DFT results

r²SCAN+rVV10 gives Al/Ru(0001) (single adatom, 1.5% biaxial compression) a d(ad–Ru), shortest, most stable site of 2.46 angstrom, an adatom height at the lowest-energy site, relative to the outermost atom of the clean surface of 1.87 angstrom, an atoms-in-molecules (AIM) charge at the lowest-energy site of 1.18 e and an adatom local spin magnetic moment, magnitude, by Hirshfeld analysis at the energetically most favourable site of 0.00 Bohr magnetons. rev-vdW-DF2 predicts that Os_1 on clean RuAl(110) has a d(ad–Ru), shortest, most stable site of 2.32 angstrom, an adatom height at the lowest-energy site, relative to the outermost atom of the clean surface of 1.59 angstrom, an atoms-in-molecules (AIM) charge at the lowest-energy site of -0.85 e and an adatom local spin magnetic moment, magnitude, by Hirshfeld analysis at the energetically most favourable site of 0.00 Bohr magnetons.